Computed values

With r²SCAN+rVV10, we obtain for Nb2S5 [P2/m] (P = 3 GPa) a density of states within about 0.2 eV of the Fermi energy of 0.539 states/eV per atom.

Calculations on RuCo5 [P2/m] (ε_[010] = -1%, uniaxial) with PBE yield a mean atomic volume of 11.4 Å³/atom.